First-principles data

PBE+D3(BJ) gives I substituting for Se (next to 1 Pt and 2 Sn) in SnPtS2Se2 (Pm) (1 in 8) a substitution energy of 0.15 eV. DFT (LDA) gives an Al substitutional on Sn (AlSn) in trigonal Ge2Sn (P-3m1, trigonal) (site fraction 1/8) (remark: doubtful: it includes the strain energy of another functional's geometry) a substitution energy of -0.18 eV. MACE-MPA-0 (machine-learned potential) predicts that a C substitutional on N (CN) (site 2 of 2) in monoclinic N3Sc2Y (C2/m, monoclinic) (site fraction 1/15) has a substitution energy of 3.48 eV. DFT-PBE gives a C substitutional on N (CN) (site 4 of 4) in α-N4Si3 (P31c, trigonal) (site fraction 1/16) (remark: doubtful: it includes the strain energy of another functional's geometry) a substitution energy of 3.55 eV. DFT-PBEsol predicts that a Ni substitutional on Ti (NiTi) in monoclinic O3SrTi (Pm, monoclinic) (site fraction 1/6) has a substitution energy of 8.01 eV. SevenNet-0+D3(BJ) (machine-learned potential) gives a Br substitutional on S (BrS) (site 2 of 4) in orthorhombic ordered W0.75Mo0.25S2 (Pmm2, orthorhombic) (site fraction 1/16) a substitution energy of 0.70 eV. DFT-PBEsol gives a Pb substitutional on Bi (PbBi) (site 1 of 2) in rhombohedral Bi2GaO6Sc (R3, rhombohedral) (site fraction 1/8) a substitution energy of 1.26 eV. revPBE+D3(BJ) predicts that an Al substitutional on Si (AlSi) in hexagonal ordered Ge1.5Si1.5N4 (P-6, hexagonal) (site fraction 1/6) (remark: doubtful: it includes the strain energy of another functional's geometry) has a substitution energy of 1.51 eV. DFT (LDA) predicts that a Ti substitutional on Ta (Ti_{Ta}) in monoclinic C3Ta2V (C2/m, monoclinic) (site fraction 1/10) (remark: doubtful: it includes the strain energy of another functional's geometry) has a substitution energy of -0.82 eV. PET-MAD-S 1.6 (machine-learned potential) gives an Al substitutional on Mg (AlMg) in wurtzite MgO (site fraction 1/18) a substitution energy of 0.05 eV. DFT-PBE gives a Mo substitutional on Ta (MoTa) (8-fold site) in hexagonal Si3Ta5 (P63/mcm, hexagonal) (site fraction 1/20) (remark: doubtful: it includes the strain energy of another functional's geometry) a substitution energy of 0.03 eV. PET-MAD-S 1.6 (machine-learned potential) predicts that an As substitutional on S (AsS) (next to 3 Ti) in hexagonal MoS4Ti (P-6m2, hexagonal) (site fraction 1/16) (remark: doubtful: it includes the strain energy of another functional's geometry) has a substitution energy of 2.31 eV. r²SCAN+D3(BJ) predicts that a Li substitutional on Ag (LiAg) in cubic AgSe (F-43m, cubic) (site fraction 1/16) has a substitution energy of -1.55 eV. DFT-PBE gives a substitutional Mg dopant (MgAg) in cubic Ag (Fm-3m, cubic) (site fraction 1/27) (remark: doubtful: it includes the strain energy of another functional's geometry) a substitution energy of -0.62 eV. DFT-PBEsol gives a Si substitutional on Ga (SiGa) in trigonal GaSb (P3m1, trigonal) (site fraction 1/18) (remark: doubtful) a substitution energy of 1.00 eV. PET-OMat-S (machine-learned potential) predicts that an Y substitutional on Zr (YZr) in rock-salt CZr (Fm-3m, cubic) (site fraction 1/16) has a substitution energy of 1.74 eV. SevenNet-l3i5+D3(BJ) (machine-learned potential) predicts that a Te substitutional on Br (TeBr) (8-fold site) in tetragonal Br2LuO2Sc (P4mm, tetragonal) (site fraction 1/8) has a substitution energy of 2.19 eV. rVV10 gives a F substitutional on S (FS) (site 3 of 3) in triclinic Mo3S3Te5W (P1, triclinic) (site fraction 1/6) (remark: doubtful: it relaxed to a cell whose proportions differ from the given one's by over 8%) a substitution energy of -0.27 eV. rev-vdW-DF2 predicts that I substituting for S (site 3 of 4) in GeSb2S4 (R3m) (1 in 16) has a substitution energy of 1.18 eV. PET-MAD-S 1.6 (machine-learned potential) predicts that a Hf substitutional on Y (HfY) in AlB2-type B2Y (site fraction 1/8) has a substitution energy of -1.06 eV. DFT-PBE predicts that a Te substitutional on Sb (TeSb) in rhombohedral BiPt2SbY2 (R3m, rhombohedral) (site fraction 1/4) has a substitution energy of 0.57 eV. DFT-PBE predicts that an I substitutional on Te (ITe) in NiAs-type TeZr (site fraction 1/18) has a substitution energy of 1.19 eV. SevenNet-l3i5 (machine-learned potential) gives a Sb substitutional on C (SbC) in cubic C3GeSi4 (P-43m, cubic) (site fraction 1/12) a substitution energy of 1.56 eV. DFT-PBEsol gives Cr substituting for W in WMo2C3 (P-6m2) (1 in 4) (remark: doubtful: it includes the strain energy of another functional's geometry) a substitution energy of 0.71 eV. PBE+D3(BJ) gives a substitutional S dopant (SSe) in gray selenium (Se) (site fraction 1/27) a substitution energy of 0.02 eV. PET-OMat-S (machine-learned potential) gives a S substitutional on C (SC) (site 1 of 2) in trigonal CW2 (P-31m, trigonal) (site fraction 1/9) a substitution energy of 2.56 eV. DFT-r2SCAN gives P substituting for Ge (site 8 of 13) in SnGe13Si2 (P3m1) (1 in 39) (remark: doubtful: it includes the strain energy of another functional's geometry) a substitution energy of -0.05 eV. DFT-PBE gives Hf substituting for W in W (Im-3m) (1 in 32) (remark: doubtful: it includes the strain energy of another functional's geometry) a substitution energy of -0.15 eV. DFT-r2SCAN gives an I substitutional on Te (ITe) (3-fold site) in a sheet of GeIn2Te4 (site fraction 1/16) (remark: doubtful) a substitution energy of -0.71 eV. TPSS gives In substituting for Pt in vacancy-ordered double perovskite Cs2PtBr6 (Fm-3m) (1 in 4) (remark: doubtful: it includes the strain energy of another functional's geometry) a substitution energy of -1.19 eV. optB88-vdW gives a Pb substitutional on In (PbIn) in rhombohedral F3In (R-3c, rhombohedral) (site fraction 1/8) a substitution energy of 2.30 eV. DFT-r2SCAN gives a F substitutional on O (FO) (3-fold site) in monoclinic BiNaO6Ti2 (C2/m, monoclinic) (site fraction 1/18) (remark: doubtful: it includes the strain energy of another functional's geometry) a substitution energy of 0.32 eV.